crystal & space group & case & method & remark & result \\
\hline
AgInSe2O8 & C2/m & - & r2SCAN & - & calculated largest gap near E$_{F}$ 1.497 eV; calculated HOMO-LUMO gap 1.497 eV \\
MnBi2GeS6 & R3 & Mg substituting for Bi (site 1 of 2), 1 in 6 & SevenNet-l3i5 (machine-learned potential) & not the ground state & substitution energy -1.61 eV \\
trigonal NbVI$_{6}$ & P$\bar{3}$1m & neutral iodine vacancy, simulation box of 24 atoms & r2SCAN0 & - & total magnetic moment per cell 5 μB; largest local magnetic moment (spin contribution) 2.602 μB \\
monoclinic AgNCO & P2$_{1}$/m & nickel incorporated on the silver sublattice, substituted fraction x = 1/8 & HSE06 & - & calculated largest gap near E$_{F}$ 2.662 eV; calculated HOMO-LUMO gap 2.662 eV; total magnetic moment per cell 1 μB; largest local magnetic moment (spin contribution) 0.944 μB \\